Computed values

Mg<sub>2</sub>Al<sub>3</sub>B<sub>10</sub> [P6/mmm] by r²SCAN -> mean Bader charge (Mg) 1.67 e, mean Bader charge (Al) 2.37 e, mean Bader charge (B) -1.04 e
monoclinic praseodymium aluminium borate by r²SCAN -> mean Bader charge (Pr) 2.30 e, mean Bader charge (Al) 2.61 e, mean Bader charge (B) 2.43 e, mean Bader charge (O) -1.65 e
Co<sub>2</sub>Pt [Cmcm] by r²SCAN -> mean Bader charge (Co) 0.35 e, mean Bader charge (Pt) -0.70 e
Ca3Rh6Sn5 [Pmmn] by r²SCAN -> mean Bader charge (Ca) 1.41 e, mean Bader charge (Rh) -0.85 e, mean Bader charge (Sn) 0.17 e